First-principles data

crystal & symmetry & method & unit-cell edge length a [Å] & crystal density [g/cc] & mean distance to the closest neighbouring atom [Å] & mean interatomic distance between potassium and its 12 nearest neighbouring atoms [Å] & lab value \\
\hline
K2LiAlH6 & Fm-3m & DFT (r2SCAN) & 7.776 & 1.670 & 2.004 & 2.754 & K2LiAlH6 (R-3m): density 1.571 g/cm³ \\